Compound; Case; Theory; Remark; Quadrupole coupling C_Q of ¹¹⁵In [MHz]
low-density amorphous structure of InGaZnO4 at 5.24 grams per cubic centimetre; "In atom (bonded to 4 O; 2.98 Å from the defect) at an O vacancy (charge +2; the missing O was bonded to 1 In and 2 Ga; nearest metals Ga at 1.9 Å, Ga at 2.0 Å, In at 2.6 Å, In at 3.0 Å and Zn at 3.5 Å)"; LAK on r2SCAN geometries; "such values missed their lab check, which had only other elements; a learned potential made the glass"; -158